Q: What does r2SCAN on HSE06 geometries give for N on O's site next to Na on Mg's site in MgO in Fm-3m (charge -1, spin 1/2, about C4v symmetry, nucleus: O with 6 Mg at 2.08 to 2.13 Å, 3.01 Å from the atom with the most spin, mean of 4 alike)?
A: The quadrupole coupling eQVzz/h of ¹⁷O is 0.36 MHz and the net spin on the atom (in its Voronoi cell) is -0.002 electrons.

Task: estimate the PBEsol on r2SCAN geometries result for an extra B atom in amorphous Hf41Si11N48 (relaxed from the largest voids, mean over sites) (remark: not checked against measurements; a learned potential made the glass).
Answer: solution energy (against bulk B) 0.51 eV

Q: What does r²SCAN give for an In atom (neighbours O at 2.05, 2.10, 2.12, 2.19 and 2.28 Å; nearest metal Ga at 3.05 Å; 2.29 Å from the defect) at an O vacancy with one H 3.7 Å away (charge 0; as H on metal; the missing O was bonded to 3 Ga; the metals nearest to the vacant site are Ga at 1.7 Å, In at 2.2 Å, In at 2.3 Å, In at 3.0 Å and Ga at 3.4 Å) in amorphous In-Ga-O with In:Ga = 1:2 (remark: a learned potential made the glass; this form is never the stable one in HSE06)?
A: The net s spin on the atom (in its PAW sphere) is 0.006 electrons, the net p spin on the atom (in its PAW sphere) is 0.005 electrons and the net d spin on the atom (in its PAW sphere) is 0.005 electrons.

Q: What does harmonic transition-state theory on r2SCAN+rVV10//rev-vdW-DF2 give for the conversion of surface-bound HCHO to surface-bound HCO and one H adatom on Rh(111) with acac preadsorbed at an areal density of 1.9 nm⁻² (1.57 nm² cell, acac: acetylacetonate) (remark: the same calculation in rev-vdW-DF2 missed its lab check on clean surfaces' barriers; any barrier to entering the layer is left out; the slab's lower magnetic state isn't used)?
A: The log10 of the reaction probability per collision from the gas (300 °C, if the layer doesn't block it) is 0.0.

Q: What does rev-vdW-DF2 give for atomic aluminum adsorbed on ruthenium (0001) with aluminum preadsorbed at 13.2 atoms/nm² (1.59 nm² cell) (remark: the surface itself rearranges; the search may have missed a lower arrangement of the layer)?
A: The net Bader charge on the adsorbate is 0.72 e, the work function change on adsorption is -0.02 eV and the highest harmonic wavenumber of the adsorbate is 242 cm-1.

Task: estimate the r2SCAN+rVV10 result for the band of the O-H stretch of weakly hydrogen-bonded OH bonded to Ga (one mode per cell) at the reacting site before the step O-H* + MoO2Cl2 → O-MoO2Cl* + HCl on OH-terminated amorphous InGaZnO₄ (6.9 OH nm⁻²) (1.2 nm² cell) (remark: one small patch, and a learned potential made the glass).
Answer: mean length of the stretching bonds 0.969 Å, Cartesian force constant between the bond's two atoms (along the bond) 47.1 eV/Å² and hydrogen-bond length from H to O 2.21 Å

Q: What does HSE06 on r2SCAN geometries give for an In atom (bonded to 6 O at 2.05 to 2.28 Å) in amorphous In-Zn-O with In:Zn = 5:1 (defect-free, quenched sample 6) (remark: such values missed their lab check, which had only other elements; a learned potential made the glass)?
A: The quadrupole coupling C_Q of ¹¹⁵In is 196 MHz.

Task: estimate the r²SCAN result for NbAl₃ in I4/mmm (D022 structure, under a constant hydrostatic tension of 2 GPa, in tension along [001], other stresses relaxed, stress and strain counted from the hydrostatic state).
Answer: transverse strain (along [100], at 1% tensile strain) -0.1 %, transverse strain (along [100], at 2.5% tensile strain) -0.3 %, transverse strain (along [100], at 5% tensile strain) -0.5 %, transverse strain (along [100], at 7.5% tensile strain) -0.7 %, transverse strain (along [100], at 10% tensile strain) -0.8 % and transverse strain (along [100], at 12.5% tensile strain) -0.9 %